With ωB97M-V//ωB97X-D3(BJ), we obtain for gaseous Rh(C2Me2) (name: (2-butyne)rhodium) (remark: not checked against measurements) an electron affinity E(optimized neutral) − E(optimized anion) of 0.32 eV.

With scalar-relativistic LDA, we obtain for a pair of neutral Ti and Te atoms in vacuum (head-on impact, CM-frame energies, lowest electronic state obtained) (remark: not checked against measurements) an internuclear separation at closest approach for E = 1 eV of 1.825 Å, an internuclear separation at closest approach for E = 3 eV of 1.764 Å, an internuclear separation at closest approach for E = 10 eV of 1.624 Å, an internuclear separation at closest approach for E = 30 eV of 1.410 Å, an internuclear separation at closest approach for E = 100 eV of 1.128 Å and an internuclear separation at closest approach for E = 300 eV of 0.858 Å.